With r²SCAN, we obtain for La4Cu6MgS10 in P-1 a maximum polar-mode LO frequency ω_LO of 341 cm⁻¹.
Calculations on CdI2-type SiS2 in P-3m1 with r2SCAN and r2SCAN+rVV10 yield a maximum polar-mode LO frequency ω_LO of 592 cm⁻¹.
With r2SCAN+U and HSE06, we obtain for CrHfF6 in I4/mmm (remark: has imaginary modes) a maximum polar-mode LO frequency ω_LO of 645 cm⁻¹.
Calculations on SrFeBP2O8(OH)2 in C2/c with r2SCAN+U and HSE06 yield a maximum polar-mode LO frequency ω_LO of 3233 cm⁻¹.
With r2SCAN and r2SCAN+rVV10, we obtain for SmOBr in P4/nmm a maximum polar-mode LO frequency ω_LO of 573 cm⁻¹.
Calculations on Ba2PrRuO6 in C2/m with r2SCAN and HSE06 yield a maximum polar-mode LO frequency ω_LO of 709 cm⁻¹.
With r2SCAN+U and HSE06, we obtain for SrMn(SeO3)2 in P2_1/c a maximum polar-mode LO frequency ω_LO of 831 cm⁻¹.
Calculations on SrGe6N8 in Imm2 with r²SCAN yield a maximum polar-mode LO frequency ω_LO of 923 cm⁻¹.
Calculations on Ba2MgMoO6 in Fm-3m with r²SCAN yield a maximum polar-mode LO frequency ω_LO of 703 cm⁻¹.
With r2SCAN and r2SCAN+rVV10, we obtain for HfP2S6 in Fdd2 a maximum polar-mode LO frequency ω_LO of 619 cm⁻¹.
Calculations on La2Ta2O7F2 in C2/m with r²SCAN yield a maximum polar-mode LO frequency ω_LO of 965 cm⁻¹.
With r2SCAN and r2SCAN+rVV10, we obtain for Ba3Al2S6 in C2/c a maximum polar-mode LO frequency ω_LO of 521 cm⁻¹.
Calculations on Cd3O2S in Cc with r²SCAN yield a maximum polar-mode LO frequency ω_LO of 457 cm⁻¹.
Calculations on Ba3Si2P4 in C2/c with r2SCAN and r2SCAN+rVV10 yield a maximum polar-mode LO frequency ω_LO of 475 cm⁻¹.
Calculations on BeSeO3·H2O in P2_12_12_1 with r²SCAN yield a maximum polar-mode LO frequency ω_LO of 3409 cm⁻¹.
Calculations on SrLa2Fe2O7 in I4mm with r2SCAN+U and HSE06 yield a maximum polar-mode LO frequency ω_LO of 717 cm⁻¹.